First-principles data

We ran r2SCAN+rVV10 on ZnGa₂GeAs₄ [P4̄2c] and found that its ΔEf is -0.32 eV per atom.